Calculated properties

VTe5, isolated sheet by r2SCAN meta-GGA -> unit cell dimension a 3.934 angstrom, lattice constant b 13.64 angstrom, vertical distance between the top and bottom atoms 5.029 angstrom
Ta2NbWS8 (P3m1), Sc-for-Ta substitution (Sc_{Ta}) (site 2 of 2), substitution level 1/6 by rVV10 -> unit cell dimension a 3.349 angstrom, unit-cell parameter c 24.64 angstrom, average of the 6 shortest interatomic distances from the doping site 2.568 angstrom, ΔV_atom/V_atom 1.080 %
Sr5CaO6 (C2/m), S-for-O substitution (S_{O}) (site 2 of 2), substitution level 1/24 by HSE06 hybrid DFT -> unit cell dimension a 6.297 angstrom, lattice constant b 10.90 angstrom, unit-cell parameter c 6.294 angstrom, average of the 6 shortest interatomic distances from the doping site 2.755 angstrom, ΔV_atom/V_atom 2.493 %
ordered Mg0.5Cd0.5S (Pmmn), As-for-S substitution (As_{S}) (next to 4 Cd and 2 Mg), substitution level 1/16 by r2SCAN meta-GGA -> unit cell dimension a 3.795 angstrom, lattice constant b 5.337 angstrom, unit-cell parameter c 7.595 angstrom, average of the 6 shortest interatomic distances from the doping site 2.721 angstrom, ΔV_atom/V_atom 1.008 %
perovskite LaZrNO2 by r2SCAN meta-GGA -> unit cell dimension a 5.778 angstrom, lattice constant b 8.491 angstrom, unit-cell parameter c 5.742 angstrom
La2Ni4AgSi3 (P-4m2) by r2SCAN meta-GGA -> unit cell dimension a 4.168 angstrom, unit-cell parameter c 9.621 angstrom
BaMgGe (P213) by HSE06 hybrid DFT -> unit cell dimension a 7.277 angstrom, mass density 4.038 g/cm^3, nearest-neighbor distance averaged over all atoms 2.921 angstrom, minimum nearest-neighbour distance 2.695 angstrom [expt.: BaMgGe (anti-PbFCl type, P4/nmm): density = 4.54 g/cm³ (directly measured density)]
Cs2PbSbH (P21/m), As-for-Sb substitution (As_{Sb}), substitution level 1/8 by HSE06 hybrid DFT -> unit cell dimension a 7.623 angstrom, lattice constant b 4.635 angstrom, unit-cell parameter c 11.60 angstrom, average of the 2 shortest interatomic distances from the doping site 2.813 angstrom, ΔV_atom/V_atom -1.067 %
Pd2Au2Zn (Fmmm) by r2SCAN meta-GGA -> unit cell dimension a 4.152 angstrom, lattice constant b 4.159 angstrom, unit-cell parameter c 18.00 angstrom, mass density 14.36 g/cm^3, nearest-neighbor distance averaged over all atoms 2.691 angstrom, average distance from Au to its 12 nearest neighbors 2.894 angstrom
InGaBAs3 (Imm2), Cd-for-In substitution (Cd_{In}), substitution level 1/5 by r2SCAN meta-GGA -> unit cell dimension a 3.803 angstrom, lattice constant b 3.818 angstrom, unit-cell parameter c 17.42 angstrom, average of the 4 shortest interatomic distances from the doping site 2.574 angstrom, ΔV_atom/V_atom -0.566 %
8H-CdI2 (P3m1) by r²SCAN+D3(BJ) -> unit cell dimension a 4.256 angstrom, unit-cell parameter c 27.70 angstrom
Ta2Si (I4/mcm), Rh-for-Ta substitution (Rh_{Ta}), substitution level 1/16 by DFT (PBEsol) -> unit cell dimension a 6.115 angstrom, unit-cell parameter c 5.023 angstrom, average of the 15 shortest interatomic distances from the doping site 2.989 angstrom, ΔV_atom/V_atom -1.026 %